With HSE06 on r2SCAN+rVV10 geometries, we obtain for wurtzite ZnO ((0001) film at -3% biaxial strain, lowest unconstrained path found for polarization reversal in 48 formula units) a theoretical E_gap (at the transition state) of 2.51 eV.
Calculations on non-polar orthorhombic (Pbcn) Hf0.5Zr0.5O2 with Sn on 37.5% of the cation sites (stress-free, one quasi-random Sn12Hf10Zr10O64 cell) with LDA (remark: not checked against measurements) yield a theoretical E_gap (counting any defect levels) of 3.31 eV.
With rev-vdW-DF2 with spin-orbit coupling, we obtain for a stack of α-In2Se3-type In2S3 (fourfold side down), α-In2Se3-type In2S3 (fourfold side up) and α-In2Se3-type In2S3 (fourfold side down) (bottom to top) in AbBcA BaCcB CaAbC stacking (stacking sequence read from the bottom up, capital letters denote anions) (remark: not checked against measurements) a theoretical E_gap of 0.75 eV.
Calculations on the non-polar Pbcn phase of HfO2 with 3.12% of the cations replaced by Y and 3.12% by Ta (zero external stress, random alloy modelled by one Hf30YTaO64 SQS) with r2SCAN+rVV10 (remark: not checked against measurements) yield a theoretical E_gap (counting any defect levels) of 4.84 eV.
Calculations on wurtzite ZnO doped with 33.3% Mg on the cation sites ((0001) epitaxial film, +2% biaxial strain, alloy modeled by one Zn32Mg16O48 SQS) with HSE06 on r2SCAN+rVV10 geometries (remark: this method missed its lab check) yield a theoretical E_gap (counting any defect levels) of 3.30 eV.
Calculations on wurtzite Al0.67Sc0.33N doped with 4.17% In on the cation sites (cell relaxed to zero stress, single Al30Sc16In2N48 SQS, lowest-energy polarization inversion path found with no imposed uniformity, 48 f.u.) with HSE06 on r2SCAN+rVV10 geometries yield a theoretical E_gap (at the transition state) of 4.12 eV.
Calculations on magnesium and tantalum co-doped AlN, rocksalt phase, at 25% and 12.5% of the cation sites, respectively (zero external stress, random alloy modelled by one Al30Mg12Ta6N48 SQS) with LDA (remark: the same calculation in HSE06 missed its lab check) yield a theoretical E_gap (counting any defect levels) of 1.17 eV.
Calculations on the polar Pca2₁ phase of ZrO2 with 6.25 cat.% Al and compensating vacancies on 1.56% of O sites ((111) thin film, in-plane biaxial strain 0%, one Zr30Al2O63 quasirandom supercell, homogeneous ferroelectric switching along the polar/spacer layer-exchange path) with HSE06 on r2SCAN+rVV10 geometries yield a theoretical E_gap (at the transition state) of 5.16 eV.
Calculations on monoclinic (P21/c) HfO2 (clamped to the polar phase's (011) plane at 0% biaxial strain, in its own lowest orientation) with r2SCAN+rVV10 (remark: not checked against measurements) yield a theoretical E_gap of 4.87 eV.
Calculations on polar orthorhombic ZrO2 doped with 6.25% Y (cation-site basis) with both compensating (1.56%) and uncompensated (1.56%) vacancies on the O sites (fully relaxed, one Zr30Y2O62 SQS, uniform shift-across (SA) switching path through Pbcm, O passing through the cation planes) with HSE06 on r2SCAN+rVV10 geometries yield a theoretical E_gap (at the transition state) of 1.62 eV.
With HSE06 on r2SCAN+rVV10 geometries, we obtain for perovskite SrTiO3 with 1 Bi_Sr and 1 Li_Sr substitutions in 8 formula units (lowest-energy configuration in the search, zero-stress geometry, symmetry P4mm) (remark: not checked against measurements) a theoretical E_gap of 3.60 eV.
With HSE06 on r2SCAN+rVV10 geometries, we obtain for perovskite SrTiO3:Ca (4 Ca_Sr per 8 f.u.) (one quasi-random cell, (001) film clamped to the lattice of LaNiO3, space group Pm) (remark: not checked against measurements; for one orientation of the dopants) a theoretical E_gap of 3.75 eV.
Calculations on columnar-ordered B-substituted wurtzite AlN (B on 16.7% of cation sites, filled columns parallel to the c axis) (Al40B8N48 periodic cell, no epitaxial constraint, relaxed lattice) with HSE06 (remark: this method missed its lab check) yield a theoretical E_gap (counting any defect levels) of 5.92 eV.
With HSE06 on r2SCAN+rVV10 geometries, we obtain for polar orthorhombic ZrO2 with Ce substituting for 9.38% of the cations (σ = 0, Zr29Ce3O64 SQS (one configuration), homogeneous P reversal through P4_2/nmc) a theoretical E_gap (at the transition state) of 4.02 eV.
Calculations on polar orthorhombic (Pca21) HfO2 with Gd on 12.5% of the cation sites, Ti on 6.25% of the cation sites and compensating vacancies on 3.12% of the O sites (stress-free, one quasi-random Hf26Gd4Ti2O62 cell) with HSE06 on r2SCAN+rVV10 geometries (remark: not checked against measurements; the polar phase is strongly distorted; 4f levels left out) yield a theoretical E_gap (counting any defect levels) of 4.60 eV.
Calculations on polar Hf0.5Zr0.5O2 with Pca2_1 symmetry in bulk form (ordered alloy, at +1% biaxial strain in its (001) plane) with PBEsol on r2SCAN+rVV10 geometries (remark: not checked against measurements) yield a theoretical E_gap of 4.01 eV.
With HSE06 on r2SCAN+rVV10 geometries, we obtain for Pca2_1 Hf0.5Zr0.5O2:(Gd,Ce) with 12.5% Gd and 6.25% Ce on the cation sublattice and 3.12% charge-compensating V_O on the O sublattice (fully relaxed, one Hf13Zr13Gd4Ce2O62 SQS, uniform shift-across (SA) switching path through Pbcm, O passing through the cation planes) (remark: the polar phase is strongly distorted; a more distorted form of the stress-free polar phase is lower; 4f levels left out) a theoretical E_gap (at the transition state) of 3.65 eV.
Calculations on a stack of α-In2Se3 (fourfold side up), α-In2Se3 (fourfold side down) and α-In2Se3 (fourfold side down) (bottom to top) in AcBbA CbBaC AbBcA stacking (sites lettered from the bottom, anions in capitals) with rev-vdW-DF2 (remark: not checked against measurements; rough, as the gap is nearly or fully closed; a negative gap means that bands overlap) yield a theoretical E_gap of -0.08 eV.
With HSE06, we obtain for wurtzite Al0.75Sc0.25N with Zn on 6.25% of the cation sites and compensating vacancies on 2.08% of the N sites (zero external stress, random alloy modelled by one Al33Sc12Zn3N47 SQS) (remark: this method missed its lab check) a theoretical E_gap (counting any defect levels) of 2.91 eV.
Calculations on rutile TiO2 with 1 Al_Ti and 1 H_i per 8-f.u. cell (lowest-energy configuration found, (110) film under +2% biaxial strain, space group P1) with DD-PBE0 on r2SCAN+rVV10 geometries (remark: not checked against measurements) yield a theoretical E_gap of 3.53 eV.
Calculations on t-HfO2 (P42/nmc) with 9.38% N on the anion sites and 4.69% compensating O vacancies (per O site) (Hf32O55N6 periodic cell, no epitaxial constraint, relaxed lattice) with HSE06 (remark: not checked against measurements; the tetragonal cell is distorted, and is tetragonal only on average) yield a theoretical E_gap (counting any defect levels) of 4.81 eV.
With DD-PBE0 on r2SCAN+rVV10 geometries, we obtain for BaTiO3 with the perovskite structure ((110) film clamped to the lattice of SrRuO3, space group Amm2) (remark: not checked against measurements) a theoretical E_gap of 3.50 eV.
Calculations on wurtzite GaN doped with 16.7% Sc on the cation sites ((0001) epitaxial film, -2% biaxial strain, alloy modeled by one Ga40Sc8N48 SQS) with r2SCAN+rVV10 (remark: the same calculation in HSE06 missed its lab check) yield a theoretical E_gap (counting any defect levels) of 2.86 eV.
Calculations on Sr4Zr3O10 in P21/c with DD-PBE0 on r2SCAN+rVV10 geometries (remark: the Ruddlesden-Popper cell can't hold tilts that may lower it) yield a theoretical E_gap of 5.88 eV.